formula  space group  theory  bulk modulus B [GPa]
Bi2Ag5O6  P-31m  r²SCAN  99.4